DFT results

According to r2SCAN, a neutral native nickel interstitial (Ni<sub>i</sub>) in nickel (Ni) [Fm-3m, cubic] (27-atom cell) has a density of states within about 0.4 eV of the Fermi energy of 1.185 states/eV per atom, a spin polarization around the Fermi energy of -73.90 %, a total spin moment per cell of 19.82 Bohr magnetons and a maximum site-projected spin moment of 0.736 Bohr magnetons.
According to vdW-DF3-opt2, cadmium at the zinc position (CdZn) (site 2 of 3) in Sr<sub>2</sub>AuZn<sub>4</sub>Sn<sub>3</sub> [C222, orthorhombic] (1 in 12) has a density of states within about 0.4 eV of the Fermi energy of 0.339 states/eV per atom.